Simulation summary

Calculations on Li3RhO4 (space group Cmmm) (+1% biaxial strain in the (010) plane) with DFT-HSE06 yield a maximum first-shell Li–neighbour separation r_max of 2.234 Å and a strain perpendicular to the (010) plane of -0.814 %. Calculations on orthorhombic CaAuLi (space group #44) (P = 3 GPa) with DFT-r2SCAN yield a maximum first-shell Li–neighbour separation r_max of 3.276 Å and a ΔV/V0 of -6.078 %. Calculations on monoclinic Li3BrICl (space group #9) ((100) in-plane biaxial strain of -0.75%) with DFT-r2SCAN yield a maximum first-shell Li–neighbour separation r_max of 2.771 Å and a strain perpendicular to the (100) plane of 0.548 %. With DFT-r2SCAN, we obtain for Li2O (space group Pnma) (+2.4% biaxial strain in the (001) plane) a maximum first-shell Li–neighbour separation r_max of 2.139 Å and a strain perpendicular to the (001) plane of -1.235 %.